DFT results

Pd9Al2Te (P4/mmm)
functional: r2SCAN
nearest neighbours (Pd–Al): 2.70 Å
nearest neighbours (Pd–Pd): 2.72 Å
nearest neighbours (Pd–Te): 2.79 Å

RbSnF₅ (C2/c)
functional: r2SCAN
mean Bader charge (Rb): 0.94 e
mean Bader charge (Sn): 2.84 e
mean Bader charge (F): -0.76 e

SrSnOSe (Pnma)
functional: r2SCAN+rVV10
hole density of states mass: 1.0 m_e
effective density of valence states at 300 K: 2.6e+19 per cm³
distance to the next valence band: 0.26 eV

Sr₂Ca₂Sb₂S (I4/mmm)
functional: r2SCAN+rVV10
bulk over shear modulus: 1.48
longitudinal sound speed: 4.54 km/s
transverse sound speed: 2.70 km/s
mean sound speed: 2.99 km/s
Debye temperature: 279 K
minimum lattice thermal conductivity: 0.54 W/(m K)

ZrS₂IBr (P-1)
functional: r2SCAN+rVV10
band centre from the valence band top (filled shells, Br 4p): -2.66 eV

FeCu₅ (Amm2)
functional: r2SCAN
states at the Fermi level: 0.49 per eV per atom

MgNiSn₄ (I4/mcm)
functional: r2SCAN
formation energy: 0.0 eV/atom

Mn₂Al (Cmcm)
functional: r2SCAN
formation energy: -0.2 eV/atom

Nd₂Cu₂Cd (Cmmm)
functional: r2SCAN
plasma frequency: 3.86 eV
rms Fermi velocity: 4.14 ×10⁵ m/s
resistivity times mean free path: 14.9 ×10⁻¹⁶ Ω m²
lowest plasma frequency: 3.20 eV
highest plasma frequency: 4.36 eV
resistivity times mean free path along best axis: 12.3 ×10⁻¹⁶ Ω m²

La₂Pd₄GaSn (P-3m1), 119Sn Mössbauer resonance
functional: r2SCAN
isomer shift against CaSnO3 or SnO2 (Sn): 1.64 mm/s
quadrupole splitting (Sn): -0.64 mm/s
field gradient Vzz (Sn): 7.75 ×10²¹ V/m²
field gradient's asymmetry (Sn): 0.00

Nb₂MoRh (P4/mmm)
functional: r2SCAN
elastic constant (C11): 331 GPa
elastic constant (C12): 186 GPa
elastic constant (C13): 178 GPa
elastic constant (C33): 323 GPa
elastic constant (C44): 72.3 GPa
elastic constant (C66): 110 GPa

Y₆CuAl₂ (P4₂/mnm)
functional: r2SCAN
reflectance (450 nm): 49 %
reflectance (550 nm): 53 %
reflectance (633 nm): 54 %
reflectance (650 nm): 54 %